Computed values

Sr2CoZnO2Se2 in P3m1
functional: PBEsol
remark: not the ground state
formation energy: -1.6 eV atom⁻¹

Co2HfSi2 in I4/mmm, +3% biaxial strain in the (100) plane, other dimensions held
functional: HSE06
calculated band-gap energy: 0.0 eV

TaRu₅Si₄ in P4/mmm, tetragonal, under 8 GPa
functional: PET-MAD-S 1.6 (machine-learned potential)
atomic volume: 13 Å^3/atom

K₂TiF₄Cl₂ in C2/m, monoclinic
functional: HSE06
mean nearest-neighbour (NN) distance of potassium for a coordination number of 4: 2.809 Å

TiRhGe in P6₃/mmc, hexagonal
functional: OFR2
atomic volume: 14 Å^3/atom

CuGa3As2Se2 in P-4m2, at 1.5 GPa
functional: HSE06
calculated minimum vertical band gap: 1.051 eV

Rb₂Li₂ThO₄ in C2/m, monoclinic
functional: mBEEF
remark: doubtful: it includes the strain energy of another functional's geometry
formation energy: -2.5 eV atom⁻¹

WPt₂In in P4/mmm, tetragonal
functional: r2SCAN
calculated band-gap energy: 0.0 eV

SrSe in Fm-3m, on the lattice of BaSe
functional: B3PW91
calculated minimum vertical band gap: 3.499 eV
lab value: unstrained SrSe (NaCl type, Fm-3m): smallest direct gap 4.47 eV (single crystal, 2 K, direct gap at X point)

SrCaNI in R3m, rhombohedral, with the lattice vectors of SrCaNBr
functional: HSE06
calculated minimum vertical band gap: 2.975 eV

IrSn2 in Fm-3m
functional: MS0
formation energy: -0.4 eV atom⁻¹

MoFe₈ in I4/mmm, tetragonal, with the lattice vectors of MoCr₈
functional: PBEsol
remark: doubtful
DOS within ~0.2 eV of EF: 0.711 states/eV per atom
spin polarization near EF: 15.46 %
highest spin magnetic moment among all atomic sites: 2.284 μ_B

K2TeS2 in Cmc21
functional: PBEsol
formation energy: -0.8 eV atom⁻¹

InGaAlN₃ in P3m1, trigonal
functional: r2SCAN
remark: without LO-TO splitting
top zone-centre optical mode: 764 cm^-1

Mo4C2SiGe in P-6m2
functional: HSE06
bulk elastic modulus: 245 GPa

BaCa₂P₂ in P-3m1, trigonal, -1.5% uniaxial deformation along [11-20]
functional: MS-PBEl
elastic strain energy: 1.291 meV per atom
σ (uniaxial, tension positive): -0.838 GPa